{"compound": "RaAgSF", "space_group": "P4/nmm, #129", "method": "WC", "calculated direct gap E_g,dir [eV]": 1.081}